Compound	Symmetry	Functional	Remark	Result
Fm-3m Au(110) on Fm-3m Fe3Al(110), fit 4	-	r2SCAN+rVV10	-	work of separation 3.13 J/m2; shortest interatomic distance across the interface 2.53 Å; CPD 0.254 eV
hexagonal Lu$_{2}$Se	P6$_{3}$/mmc, #194	r²SCAN	-	calculated bandgap 0.00 eV
Zr$_{2}$Ni (211) (I4/mcm)/MgO (100) (Fm-3m)	-	r2SCAN+rVV10	this method failed a lab check: work of separation	work of separation 1.27 J/m2
Au (111) (Fm-3m)/Si (111) (Fd-3m)	-	r2SCAN+rVV10	-	shortest interatomic distance across the interface 2.38 Å; interface dipole 0.278 eV